Computed values

We ran r²SCAN+rVV10 on r²SCAN geometries on one impact of a neutral 25 eV Cl atom on bare (110) face of Mo (incident along the normal, on a line that passes 0.87 Å from Mo at the top and 0.84 Å from Mo 2.1 Å below the top, slab at 0 K, at the moment of the greatest force on the projectile) (remark: not checked against measurements; one trajectory, not a mean) and found that its potential energy U, with U = 0 for the slab at rest and the projectile infinitely far away is 11.18 eV.
When the (113)[1-10] symmetric tilt grain boundary in C11b MoSi2 is calculated with r2SCAN meta-GGA, the min. Mo-Mo interatomic distance, d_min is 2.48 Å, the shortest Mo–Si interatomic distance is 2.49 Å and the min. Si-Si interatomic distance, d_min is 2.32 Å.
We ran r²SCAN ΔSCF on O at a substitutional site (O_C) in cubic diamond (carbon) (charge -2, atom: C with 3 C at 1.45 to 1.46 Å, 2.1 Å from the defect) (remark: such values missed their lab check) and found that its ΔBE(C 1s) vs. defect-free bulk is -5.69 eV, its C 1s initial-state CLS vs. defect-free bulk is -5.28 eV and its final-state contribution to the C 1s core-level shift relative to the perfect crystal is -0.41 eV.
We ran optB86b-vdW on r²SCAN geometries on In diffusing by the vacancy mechanism in nickel monoaluminide (space group Pm-3m, no. 221) (Al sublattice, paired with V_Al, rich limits at the elemental references or the onset of spontaneous vacancy formation, other compounds not considered) (remark: the same calculation in r2SCAN missed its lab check; an upper bound; diffusion in real samples may be far faster) and found that its Q with thermal equilibrium vacancies (Ni-rich limit) is 2.43 eV and its Q with thermal equilibrium vacancies (Al-rich limit) is 3.50 eV.
We ran transition-state theory on r²SCAN+rVV10 (no better than guessing on published processes) on the initial uptake of tetrakis(dimethylamido)hafnium after the inhibitor CF3COOH (100 Pa; a layer with a one-molecule gap in each cell wherever it stays) on clean W(110) vs. a-Si₃N₄ bearing 4.3 NH₂/nm² and 4.3 NH/nm² (precursor partial pressure 10 Pa) (remark: this method missed its lab check on sticking probabilities; first steps on ideal surfaces, not a film's selectivity; one patch of a glass that a learned potential made; the slab has a lower form; this approach missed its lab check on selectivity; uptake on Si3N4 is rough; uptake on W(110) is rough) and found that its log10(R_W(110)/R_Si₃N₄) for uptake at 150 °C is 8.6, its log10(R_W(110)/R_Si₃N₄) for uptake at 250 °C is 8.8 and its log10(R_W(110)/R_Si₃N₄) for uptake at 350 °C is 8.9.
We ran RPBE//r²SCAN+rVV10 on the etch step *GaCl2 + *N + HF(g) + HF(g) → *GaCl2-F + *N-H + HF(g) (HF splitting its H-F bond over GaCl2 and N, with a second HF as the proton's relay) on GaN(0001), with three Cl for every four top Ga atoms (1.05 nm^2 surface supercell) (remark: not checked against measurements; other bonds change too; the polar slab has an unscreened field) and found that its minimum ΔE_rxn over the sites sampled (separated reactants → separated products) is 1.21 eV.
We ran ωB97X-D3(BJ) on gaseous GaMe2(NC4H8) (name: dimethyl(pyrrolidino)gallium) and found that its E_ZPE is 5.220 eV.
We ran r²SCAN+rVV10 on wurtzite-type AlN with lithium substituted on 16.7% and tantalum on 16.7% of the cation sites (0 GPa, Al₃₂Li₈Ta₈N₄₈ quasirandom supercell, single configuration) and found that its mean net Bader charge of Al is 2.50 e, its mean net Bader charge of Li is 0.87 e, its mean net Bader charge of Ta is 2.54 e and its mean net Bader charge of N is -2.23 e.
We ran r²SCAN+rVV10//rev-vdW-DF2 on cyclo[C(CH₂CH₃)CH₂CH₂CH₂CH] on Ru/Si-terminated RuSi(110) in the CsCl structure type (remark: the same calculation in rev-vdW-DF2 missed its lab check on binding energies) and found that its ΔG_ads (harmonic approximation, 200 °C, 10 Pa) is 0.35 eV, its ΔG_ads (harmonic approximation, 300 °C, 10 Pa) is 0.63 eV and its ΔG_ads (harmonic approximation, 400 °C, 10 Pa) is 0.91 eV.
When Co₃ZrB₂ (space group P6/mmm, no. 191) is calculated with r2SCAN meta-GGA (remark: not checked against measurements; the lattice has imaginary phonons at 295 K in one or more functionals), the PDOS_Zr-s(E_F)/ΣPDOS(E_F) is 1 %, the Zr d-orbital share of the PDOS at E_F is 25 %, the PDOS_Co-s(E_F)/ΣPDOS(E_F) is 2 %, the percentage Co p character of the projected density of states at the Fermi level is 2 %, the Co d-orbital share of the PDOS at E_F is 59 % and the PDOS_B-s(E_F)/ΣPDOS(E_F) is 1 %.
We ran HSE06 (partly with r²SCAN force constants) + T-matrix and Boltzmann transport on a P-for-Al substitution (P_Al) in α-aluminum oxide (charge state +2, free-carrier scattering neglected, defect concentration 1 × 10²⁰ cm⁻³, directionally averaged) (remark: the same calculation in r2SCAN missed its lab check on dopants that give free carriers; the defect's scattering is probably a little low) and found that its relative decrease in lattice thermal conductivity κ_L at room temperature is 11 % and its 1/κ_defective − 1/κ_pristine at room temperature is 3.3 m K/kW.
When the bound vacancy–boron pair in platinum (space group Fm-3m, no. 225) (vacancies in thermal equilibrium, B₂H₆ and H₂ partial pressures of 1 bar each, neglecting compound formation) is calculated with PBEsol on rescaled r²SCAN geometries (remark: not checked against measurements; run without spin, though r2SCAN would give the crystal moments; beyond the dilute limit, so only a formal value), the common logarithm of the equilibrium B-to-host atom ratio in solid solution at 100 °C is 2.6, the common logarithm of the equilibrium B-to-host atom ratio in solid solution at 400 °C is 4.1 and the common logarithm of the equilibrium B-to-host atom ratio in solid solution at 800 °C is 4.9.